Ti2AlN(0001) [P63/mmc] on Si3N4(10-10) [P63/m] by r2SCAN+rVV10 -> shortest interatomic distance across the interface 2.05 Å, interfacial dipole energy -0.53 eV
Ta2C(10-10) [P-3m1] on RuSi(100) [P213] by r2SCAN+rVV10 -> shortest interatomic distance across the interface 2.44 Å, interfacial dipole energy -0.50 eV
ZrSi2(001) [Cmcm] on TiO2(100) [P42/mnm] by r2SCAN+rVV10 -> shortest interatomic distance across the interface 1.73 Å, interfacial dipole energy -1.09 eV
AuSn(10-10) [P63/mmc] on BaTiO3(100) [P4mm] by r2SCAN+rVV10 -> shortest interatomic distance across the interface 2.13 Å, interfacial dipole energy 0.09 eV
ZnWO4(010) [P2/c] on SiO2(001) [I-42d] by r2SCAN+rVV10 -> shortest interatomic distance across the interface 1.72 Å, interfacial dipole energy -3.08 eV
HfW2(100) [Fd-3m] on Gd3BiO3(100) [C2/m] by r2SCAN+rVV10 -> shortest interatomic distance across the interface 2.01 Å, interfacial dipole energy 1.39 eV
TaNi3(001) [Pmmn] on MgCN2(01-12) [R-3m] by r2SCAN+rVV10 -> shortest interatomic distance across the interface 2.02 Å, interfacial dipole energy 1.13 eV
P4/mmm CoPt(001) on P-4m2 Si3Ge(110) [diamond structure (100)] by r2SCAN+rVV10 -> shortest interatomic distance across the interface 2.16 Å, interfacial dipole energy -0.22 eV
Zr5Ge3(0001) [P63/mcm] on SrMg2Sb2(0001) [P-3m1] by r2SCAN+rVV10 -> shortest interatomic distance across the interface 2.66 Å, interfacial dipole energy 0.14 eV
Fm-3m NbN(100) on P-3m1 Ge2Sb2Te5(0001) by r2SCAN+rVV10 -> shortest interatomic distance across the interface 3.07 Å, interfacial dipole energy -0.87 eV
ErAs(100) [Fm-3m] on HfO2(001) [P42/nmc] by r2SCAN+rVV10 -> shortest interatomic distance across the interface 2.23 Å, interfacial dipole energy 0.04 eV
Bi(0001) [R-3m] on GaS(0001) [P63/mmc] by r2SCAN+rVV10 -> shortest interatomic distance across the interface 3.53 Å, interfacial dipole energy 0.18 eV
RhTe(10-11) [P63/mmc] on Bi2Se3O10(11-1) [C2/c] by r2SCAN+rVV10 -> shortest interatomic distance across the interface 2.15 Å, interfacial dipole energy -1.13 eV
PaN(100) [Fm-3m] on CaO2(001) [I4/mmm] by r2SCAN+rVV10 -> shortest interatomic distance across the interface 2.04 Å, interfacial dipole energy -1.66 eV
Pt(100) [Fm-3m] on RuAs2(101) [Pnnm] by r2SCAN+rVV10 -> shortest interatomic distance across the interface 2.43 Å, interfacial dipole energy 1.01 eV
TaN(10-11) [P-62m] on NbO2(100) [I41/a] by r2SCAN+rVV10 -> shortest interatomic distance across the interface 1.94 Å, interfacial dipole energy 0.03 eV
LaRh(001) [Cmcm] on CrN(100) [Fm-3m] by r2SCAN+rVV10 -> shortest interatomic distance across the interface 2.08 Å, interfacial dipole energy -0.51 eV
Fm-3m NiSi2(111) on P63/mmc InGaO3(0001) by r2SCAN+rVV10 -> shortest interatomic distance across the interface 1.67 Å, interfacial dipole energy 0.31 eV
Pnnm PtGe2(010) on Pnma CsPbBr3(010) by r2SCAN+rVV10 -> shortest interatomic distance across the interface 2.57 Å, interfacial dipole energy -0.28 eV
P213 PtAl(100) on P-4m2 Si3Ge(110) [diamond structure (100)] by r2SCAN+rVV10 -> shortest interatomic distance across the interface 2.36 Å, interfacial dipole energy -0.15 eV
Bi(0001) [R-3m] on AgGaS2(110) [I-42d] by r2SCAN+rVV10 -> shortest interatomic distance across the interface 2.87 Å, interfacial dipole energy -0.96 eV
Zr3Al3C5(0001) [P63/mmc] on PrOI(001) [P4/nmm] by r2SCAN+rVV10 -> shortest interatomic distance across the interface 3.03 Å, interfacial dipole energy -0.36 eV
ScGe2(010) [Cmcm] on BaCu2S2(001) [Pnma] by r2SCAN+rVV10 -> shortest interatomic distance across the interface 2.36 Å, interfacial dipole energy -1.37 eV
HfB12(110) [Fm-3m] on Mg3P2O8(011) [P21/c] by r2SCAN+rVV10 -> shortest interatomic distance across the interface 2.05 Å, interfacial dipole energy -0.51 eV